DFT results

Formula  Symmetry  System  Functional  Calculated direct band gap [eV]  experiment
rock-salt ZnO  #225  -1% [110] uniaxial strain  WC  2.242  unstrained ZnO (wurtzite, P63mc): band gap 3.2 eV
SrSnO2 (strontium tin oxide)  #160  -  DFT-LDA  2.390  -
pyrochlore Y2Ge2O7  -  under uniaxial strain of +2.4% in the [111] direction, other dimensions fixed  HSE06@PBE  4.854  -
Mg3ZnO4 (magnesium zinc oxide)  #44  -  DFT (PBE)  2.708  -